Computed values

We ran r²SCAN+rVV10 on W(CO)6 adsorption on GaN(0001) covered by NH2 on 0.75 and NH3 on 0.25 of the top Ga atoms (coverage 0.95 per nm², intact) (remark: the slab has an unscreened polarization field) and found that its smallest interatomic distance between non-bonded adsorbate O and surface H atoms is 2.57 Å. When Mo(CO)6 on θ-TaN(0001) with a full NH layer in place of the next N layer (coverage 1.12 per nm², intact) is calculated with r²SCAN+rVV10 (remark: an idealized termination), the smallest interatomic distance between non-bonded adsorbate O and surface H atoms is 2.42 Å.